## FeIr2 (space group P-3m1, No. 164)
PBEsol+DMFT results
maximum long-time d-shell magnetic moment in the paramagnetic phase: 1.791 μB
maximum equal-time d-shell moment: 2.405 μB

## Zr4TeSSe6 (space group Pm, No. 6)
rev-vdW-DF2 results
energy of mixing ΔE_mix (reference states: Zr2SSe3 and Zr2TeSe3, both in space group Pmn21): 0.330 meV atom⁻¹